Calculated properties

DFT (LDA) gives hexagonal wurtzite GaN with compensating cation and N vacancies at sublattice site fractions of 2.08% and 2.08% respectively (Ga47N47 cell at zero stress, uniform ferroelectric switching through the h-BN-like structure) a spontaneous polarization Ps (half the switched charge along c) of 131.2 μC cm⁻².
ωB97M-V//ωB97X-D3(BJ) predicts that the reaction MoFCl5(g) + e⁻ → MoFCl4⁺(g) + Cl(g) + 2e⁻ (remark: not checked against measurements) has a thermodynamic threshold energy at 0 K of 10.53 eV.
DFT (r2SCAN) predicts that Cl substituting for O neighboring N substituting for O (Cl_O–N_O) in monoclinic zirconium dioxide (charge +3, at a 3-fold site of O, C1 symmetry, atom: the defect's N, with 1 O and 2 Zr as neighbours) has an Einstein wavenumber ν̃_E in the stiffest direction with the remaining atoms held fixed of 786 cm⁻¹, an Einstein wavenumber along the intermediate principal axis (all other atoms fixed) of 553 cm⁻¹ and an Einstein wavenumber along the softest principal axis (all other atoms fixed) of 334 cm⁻¹.
detailed balance with unit sticking on RPBE//rev-vdW-DF2 predicts that adsorbed SiI4 on Si-terminated tetragonal MoSi2(112) (remark: the same calculation in rev-vdW-DF2 missed its lab check on binding energies; an adsorbate has partly split; some starts fell apart, so it may be short-lived) has a log10 of the rate constant for desorption in s⁻¹ at 200 °C of 8.5, a log10 of the rate constant for desorption in s⁻¹ at 300 °C of 9.7 and a log10 of the rate constant for desorption in s⁻¹ at 400 °C of 10.6.
PBEsol on rescaled r2SCAN geometries predicts that a free-standing 1.51 nm diameter [2-1-10] nanowire of Ru (space group P63/mmc) (36 atoms per repeat) (remark: functionals differ widely on its moments; its moments gain little, and may vanish with more k-points) has a N(EF) of 1.26 states/(eV atom).
DFT (r2SCAN) predicts that titanium at the coincidence-site-lattice interface between copper (111) and titanium-terminated TiN(111) (most open Cu site, solute density 1/0.66 nm⁻², coincidence cell 4:3, twist 30°, ε(TiN) = -2.4%, -2.4%) (remark: not checked against measurements; an idealized interface, with no sites tried inside the TiN) has an energy change on moving the solute from a substitutional site in bulk Cu to the segregation site of -0.25 eV.
BEEF-vdW on rev-vdW-DF2 geometries gives an ordered monolayer of the silanetriol C12H25F3O3Si (O-H* + R-Si(OH)3 → O-Si(OH)2R* + H2O, R = 12,12,12-trifluorododecyl) on SiO2(0001) (α-quartz, 9.7 geminal SiOH/nm²) (packing density 4.87 molecules/nm², 1 per supercell) (remark: not checked against measurements; the silanes aren't cross-linked; includes a rearrangement of the surface) a per-molecule reaction energy ΔEr (from the uncoated surface and gaseous reactant, ΔEr < 0 favorable) of -0.76 eV.
harmonic transition-state theory on r2SCAN+rVV10//rev-vdW-DF2 gives the conversion of surface-bound Al(CH3)3Cl and MoO2Cl into surface-bound Al(CH3)2Cl and MoO2(CH3)Cl on Mo(110) (remark: the same calculation in rev-vdW-DF2 missed its lab check on barriers; a pose with a barely broken bond is lower; a lower minimum lies just before the saddle; only an estimate, as no saddle converged; further bonds break past the saddle) a lg(kf/s⁻¹) at 200 °C, site-normalised, unit coverages of 10.3, a lg(kf/s⁻¹) at 300 °C, site-normalised, unit coverages of 10.3 and a lg(kf/s⁻¹) at 400 °C, site-normalised, unit coverages of 10.3.
r2SCAN + one-dimensional multiphonon theory with HSE06 coupling gives As substituting for O (As_O) in m-hafnia (O site with 4 Hf ligands, mean bond length 2.20 Å, net spin moment 1 μB when the charge is +4 and 0 μB when it is +3) (remark: it has rearranged away from the named sites; one charge is never the lowest (negative U); the host also self-traps holes; the repulsion is overstated; depends on where the coupling is taken; such values missed their lab check badly, and real capture can be far faster) a direct non-radiative multiphonon capture cross-section for holes at 300 K, defect initially in charge state +3 of 1.8e-22 cm².
ωB97M-V/C-PCM//B3LYP-D4 predicts that aqueous Si-F bond hydrolysis in the halogen-etched Si model cluster SiH2(SiH3)-F (neat H₂O, associative path, 3 added explicit H₂O) (remark: this method missed its lab check; in ωB97M-V/SMD it lies below a neighboring minimum, so is no barrier from that side) has a TS2 free energy vs. free reactants (2 H transfers, 25 °C) of 71.8 kJ/mol and a ΔG of TS3 vs. separated reactants (Si-F bond breaking, 2 H transfers, 25 °C) of 74.4 kJ/mol.
harmonic transition-state theory on r2SCAN+rVV10//rev-vdW-DF2 gives C–H bond scission in adsorbed ethylcyclopentadienyl to give cyclo[C(CHCH3)CHCHCHCH]* + H* on Co(0001) (remark: the same calculation in rev-vdW-DF2 missed its lab check on barriers) a 200 °C forward rate constant, log10(k/s⁻¹) of 8.4, a 300 °C forward rate constant, log10(k/s⁻¹) of 9.2, a 400 °C forward rate constant, log10(k/s⁻¹) of 9.7 and a log10 of the backward rate constant in site⁻¹ s⁻¹ at 300 °C and unit coverages of 7.7.
optB88-vdW//rev-vdW-DF2 predicts that AlCl3(ads) → AlCl2(ads) + Cl(ads) on Al-terminated RuAl(100) (remark: the same calculation in rev-vdW-DF2 missed its lab check; no saddle was found on the path) has a barrier along the proposed path, relative to the adsorbed reactant of 0.54 eV and a top of the proposed energy profile, with the gas-phase reactant as the zero of energy of -2.03 eV.
harmonic transition-state theory on RPBE//rev-vdW-DF2 gives Al(CH3)2Cl* → Al(CH3)Cl* + CH3* on Ni(111) (remark: a bond is so stretched that an adsorbate may be little more than its pieces; a pose with a barely broken bond is lower; it probably has a faster way to split) a 200 °C forward rate constant, log10(k/s⁻¹) of 12.3, a 300 °C forward rate constant, log10(k/s⁻¹) of 12.2 and a 400 °C forward rate constant, log10(k/s⁻¹) of 12.2.
RPBE on r2SCAN geometries gives Si substituting for C (Si_C) in W2C (ditungsten carbide) (space group No. 162) (lowest of the nonequivalent sites, elemental-reference or zero-vacancy-energy bounds for the rich limits, equilibrium with other compounds disregarded) (remark: not checked against measurements) a dissolution energy of Si from bulk Si (W-rich) of 3.31 eV and a dissolution energy of Si from bulk Si (C-rich) of 3.41 eV.
DFT (r2SCAN) gives a Zn-site vacancy (V_Zn) in InGaZnO4 (IGZO) (space group No. 10) (ordered cations, spin moment of 1 μB in the -1 charge state and 0 μB in the -2 charge state) (remark: one charge is never the lowest (negative U)) a ΔQ (-1/-2) of 1.01 amu^½ Å and a largest atomic displacement between the -1 and -2 charge states of 0.06 Å.
DFT (LDA) gives anatase TiO2 with 1 In for Ti and 1 F for O in 8 formula units (lowest arrangement found, stress-free, space group Cmm2, the ideal anatase cell's axes a ≤ b) (remark: the same calculation in r2SCAN+rVV10 missed its lab check) a soft-mode frequency ωs in the a direction of 256 cm⁻¹, a frequency of the b-polarised soft phonon of 125 cm⁻¹, a soft-mode frequency ωs in the c direction of 348 cm⁻¹, a relative weight of the soft mode in the phonon part of the permittivity (E ∥ a) of 0.30, a soft-mode fraction of the ionic dielectric constant along b of 0.22 and a soft-mode fraction of the ionic dielectric constant along c of 0.34.
RPBE + a Boltzmann size-effect model gives B2 ScAl (space group Pm-3m) (averaged over orientations, single crystal with fully diffuse surfaces) (remark: not checked against measurements; its bulk resistivity comes from a calculation that missed its lab check) a 295 K resistivity of a 5 nm-thick film of 34.9 micro-ohm cm, a 295 K resistivity of a 10 nm-thick film of 26.1 micro-ohm cm, a 295 K resistivity of a 20 nm-thick film of 21.3 micro-ohm cm and a 295 K resistivity of a 50 nm-thick film of 18.5 micro-ohm cm.
r2SCAN+rVV10 gives the removal of one surface atom as Pd(g) on H-covered Pd(111) at a coverage of 3.8 H atoms/nm², starting from the clean surface (lateral cell area of 0.79 nm²) (remark: not checked against measurements; an upper bound; its electronic state is in doubt; r2SCAN+rVV10's magnetism here may be an artefact) a removal energy at the easiest site found, with any ligands taken from the surface of 5.55 eV.
hybrid DFT (HSE06) gives a near-interface O vacancy in Al2O3/4H-SiC(0001) (0.8 Å into the amorphous Al2O3 from interface 1, the Si face, (0001), of 4H-SiC against Al2O3, at a site bonded to 1 Al + 1 Si, Fermi level at the VBM of 4H-SiC, against O2 molecules) (remark: one site in one model; not checked against measurements) a ΔHf (q = +1) of 4.45 eV.
PBEsol ΔSCF on r2SCAN+rVV10 geometries gives a C atom (in C6H6N; bonded to H and 2 C, and to W of the surface; C-C 1.46 to 1.47 Å, C-surface W 2.18 Å; one of 3 alike) of the adsorbed product of the step aniline → NHPh* + H* (aniline dissociates at a bond to H) on clean (110) surface of tungsten (adsorbed at a surface density of 0.88 × 10¹⁴ per cm²) (remark: not checked against measurements; the product may have lower forms) a C 1s binding energy shift vs. gaseous aniline (reference C bonded to H and 2 C, bond lengths to non-H atoms 1.39 and 1.40 Å) after adding the work function of the surface without the adsorbate of -0.97 eV.
B2GP-PLYP-D3(BJ)//ωB97X-D3(BJ) gives the TiI + Cl channel of gas-phase TiClI dissociation (remark: not checked against measurements) an energy required to break the bond at T = 0 K of 5.05 eV.
ωB97M-V//ωB97X-D3(BJ) predicts that the gas-phase dissociation FeCp(NH2) → FeCp + NH2 (remark: not checked against measurements; a ground state's spin is unsure) has an energy required to break the bond at T = 0 K of 3.77 eV.
transition-state theory on r2SCAN+rVV10 gives the reaction SiMe3(NMe2) → SiMe3* + NMe2* (SiMe3(NMe2) = (dimethylamino)trimethylsilane) on bare WC(0001), ending in W (at a gas pressure of 10 Pa, in a 0.88 nm² simulation cell) (remark: this method missed its lab check on sticking probabilities; a higher saddle may lie on the way; a lower, reacted state exists; an unconfirmed saddle; with estimated vibrations) a log10 of the attempt frequency for reaction from the adsorbed state in s⁻¹ at 250 °C of 10.6 and a log10 k_fwd (k_fwd in s⁻¹, adsorbed reactant) at 250 °C of 5.5.
B2GP-PLYP-D3(BJ)//ωB97X-D3(BJ) predicts that the SiBrI2 + Cl channel of gas-phase SiClBrI2 dissociation (remark: not checked against measurements) has an energy required to break the bond at T = 0 K of 4.27 eV.